Calculated properties

At the optB86b-vdW level, WMoC (space group P-3m1) shows an E$_{form}$ of -0.07 eV atom⁻¹.

According to HSE06, TlSe-type InGaSe2 (space group I4/mcm) has an E$_{form}$ of -0.57 eV atom⁻¹.

At the PBEsol level, Ni$_2$AuAg (space group No. 225) shows an E$_{form}$ of 0.17 eV atom⁻¹.

According to PBEsol+D3(BJ), SrCdH2O2F2 (space group Pm) (remark: doubtful: it includes the strain energy of another functional's geometry) has an E$_{form}$ of -2.09 eV atom⁻¹.

According to BEEF-vdW, In$_3$GaBi$_4$ (space group No. 215) has an E$_{form}$ of 0.02 eV atom⁻¹.

According to TM, PbSn$_2$SSe$_2$ (space group No. 164) (remark: doubtful: the cell isn't fully relaxed) has an E$_{form}$ of -0.49 eV atom⁻¹.

According to HSE06, InGaS$_2$ (space group No. 140) has an E$_{form}$ of -0.68 eV atom⁻¹.

According to AM05, Sc$_3$Co$_6$ZnIn$_2$ (space group No. 12) (remark: doubtful: it includes the strain energy of another functional's geometry) has an E$_{form}$ of -0.21 eV atom⁻¹.

At the SevenNet-l3i5 (machine-learned potential) level, RbAuSeS (space group No. 26) shows an E$_{form}$ of -0.59 eV atom⁻¹.

According to PBEsol, Hf$_2$ZrTaN$_4$ (space group No. 25) has an E$_{form}$ of -1.70 eV atom⁻¹.

At the PET-OMAD-S+D3(BJ) (machine-learned potential) level, In2GaTeSe2 (space group P3m1) shows an E$_{form}$ of -0.35 eV atom⁻¹.

At the r²SCAN+D3(BJ) level, Ba2TlIO6 (space group R-3) shows an E$_{form}$ of -1.79 eV atom⁻¹.

At the rMS-RPBEl level, Sn$_3$Te$_5$Se (space group No. 146) (remark: doubtful: it includes the strain energy of another functional's geometry) shows an E$_{form}$ of -0.10 eV atom⁻¹.

At the PBEsol level, BaSrZn$_2$SiGe (space group No. 156) shows an E$_{form}$ of -0.48 eV atom⁻¹.

At the HSE06 level, Zr$_3$In$_2$Si (space group No. 123) shows an E$_{form}$ of -0.47 eV atom⁻¹.

At the PBEsol level, V$_3$Cu$_5$ (space group No. 38) (remark: doubtful) shows an E$_{form}$ of 0.17 eV atom⁻¹.